Computed values

crystal & symmetry & case & method & remark & result \\
\hline
MnOBr & No. 59 & - & r²SCAN+rVV10 & - & density 4.727 g/cc; average nearest-neighbor distance 2.133 Å; lattice constant a 3.407 Å; unit-cell edge length b 3.767 Å; cell length c 8.257 Å; mean distance d_avg of the 4 nearest atoms from the Mn site 2.028 Å \\
Zr2Cu3Ga & Fmmm & on the lattice of Zr2Zn3Ga & r2SCAN & - & calculated bandgap energy 0.00 eV \\
Ba3Tb2O5Cl2 & No. 139 & - & SevenNet-l3i5 (machine-learned potential) & - & volume per atom 21.2 A^3/atom \\
TiCuB & No. 166 & - & r2SCAN & - & volume per atom 11.6 A^3/atom \\
K4NiPdS4 & C2/m & -1.2% biaxial strain in the (001) plane & MACE-MPA-0+D3(BJ) (machine-learned potential) & - & E_strain 1.156 meV/atom; average in-plane stress (σxx + σyy)/2 (tensile > 0) -0.689 GPa \\
Ta3Nb4C2N5 & R3m & at 12 GPa & PBEsol & - & calculated bandgap energy 0.00 eV \\
SrTiPb2O6 & No. 99 & - & LDA & - & calculated direct band gap 1.382 eV \\
CSe2 (carbon diselenide) & No. 205 & - & PET-OMat-S+D3(BJ) (machine-learned potential) & - & volume per atom 29.7 A^3/atom \\
C10H24N2O4 & No. 12 & - & r²SCAN+D3(BJ) & doubtful: it includes the strain energy of another functional's geometry & formation energy from the elements -0.44 eV/atom \\
Ga3Al4As4Sb3 & No. 160 & - & MACE-MPA-0 (machine-learned potential) & - & elastic constant C44 24.57 GPa; Poisson's ratio (Hill) 0.294; empirical Vickers hardness estimate 4.266 GPa; polycrystalline P-wave velocity 4.640 km/s; polycrystalline shear wave velocity 2.505 km/s; θD from elastic constants 281.5 K \\
C8H8N2O2 & No. 15 & at 1.5 GPa & PBEsol+D3(BJ) & - & hole effective mass mh* harmonically averaged over directions 2.934 m_0 \\
Sn2GeSSe5 & No. 156 & - & r²SCAN+rVV10 & doubtful: the gap is so narrow that the bands may be inverted & conduction-band effective mass 0.42 m_0 \\
Ta2Nb7 & C2/m & - & r²SCAN+rVV10 & - & volume per atom 17.9 A^3/atom \\
Sc4RuCo2Zn & R-3m & - & HSE06 & - & formation energy from the elements -0.36 eV/atom \\
Zr6CBi & No. 148 & - & r2SCAN & - & bulk modulus 109 GPa \\
TaPt6Pb & No. 38 & (100) in-plane biaxial strain of +0.5% & r2SCAN & - & lattice constant a 7.952 Å; unit-cell edge length b 5.732 Å; cell length c 17.44 Å; density 19.53 g/cc; average nearest-neighbor distance 2.752 Å; d_min(Pt–first shell) 2.703 Å \\